Computed values

Task: estimate the r2SCAN meta-GGA result for NiPt (#6).
Answer: D_calc 15.84 g/cm³, energy relative to competing phases 51 meV per atom, atomization energy per atom 5.25 eV/atom and electronic DOS g(E_F) 0.75 per eV per atom

Task: estimate the r²SCAN+rVV10 result for TlNb3O8 (P21/m).
Answer: D_calc 5.36 g/cm³ and atomization energy per atom 6.47 eV/atom

Q: What does r²SCAN+rVV10 give for Ag7MnGaSn3Te4Se8 (#1)?
A: The D_calc is 5.79 g/cm³, the energy relative to competing phases is 64 meV per atom and the atomization energy per atom is 3.23 eV/atom.

Q: What does r²SCAN+rVV10 give for BaSr2GeO4(O2) (#36)?
A: The D_calc is 5.10 g/cm³ and the atomization energy per atom is 5.26 eV/atom.

Task: estimate the r2SCAN meta-GGA result for SnV2O7 (Pa-3).
Answer: D_calc 3.27 g/cm³, energy relative to competing phases -8 meV per atom and atomization energy per atom 5.52 eV/atom

Task: estimate the r²SCAN+rVV10 result for AgMgZnAlTe4 (I-4).
Answer: D_calc 5.01 g/cm³, energy relative to competing phases 7 meV per atom and atomization energy per atom 3.14 eV/atom

Task: estimate the r²SCAN+rVV10 result for SnV2Br6 (#10).
Answer: D_calc 4.41 g/cm³ and atomization energy per atom 3.52 eV/atom

Q: What does r²SCAN+U give for Ni31FeO32 (#221)?
A: The D_calc is 6.75 g/cm³.

Q: What does r²SCAN+rVV10 give for CsIn4As3S2 (#115)?
A: The D_calc is 5.08 g/cm³, the energy relative to competing phases is 40 meV per atom and the atomization energy per atom is 3.33 eV/atom.

Q: What does r2SCAN meta-GGA give for TiZnAl2 (#123)?
A: The D_calc is 4.62 g/cm³, the energy relative to competing phases is -13 meV per atom, the atomization energy per atom is 3.76 eV/atom and the electronic DOS g(E_F) is 0.30 per eV per atom.

Q: What does r²SCAN+rVV10 give for CsRbSe2 (P-62m)?
A: The D_calc is 3.79 g/cm³, the energy relative to competing phases is 22 meV per atom and the atomization energy per atom is 2.87 eV/atom.

Task: estimate the r²SCAN+rVV10 result for ZnGeSe3 (#17).
Answer: D_calc 5.03 g/cm³ and atomization energy per atom 3.27 eV/atom

Q: What does r²SCAN+D3 give for OsCl3 (#193)?
A: The D_calc is 5.42 g/cm³, the energy relative to competing phases is 62 meV per atom and the electronic DOS g(E_F) is 0.62 per eV per atom.
Experimentally, OsCl3 (phase not stated) has a density of 5.3 g/cm³.

Task: estimate the r2SCAN meta-GGA result for Fe3Zn3B (#6).
Answer: D_calc 6.88 g/cm³, energy relative to competing phases 273 meV per atom, atomization energy per atom 3.36 eV/atom and electronic DOS g(E_F) 0.35 per eV per atom

Q: What does r²SCAN+rVV10 give for KTaW2Te3 (#11)?
A: The D_calc is 8.51 g/cm³, the energy relative to competing phases is 69 meV per atom, the atomization energy per atom is 5.22 eV/atom and the electronic DOS g(E_F) is 0.39 per eV per atom.

Q: What does r²SCAN+rVV10 give for Na6Ag4Mg5Si5O20 (#7)?
A: The D_calc is 3.80 g/cm³, the energy relative to competing phases is 28 meV per atom and the atomization energy per atom is 5.15 eV/atom.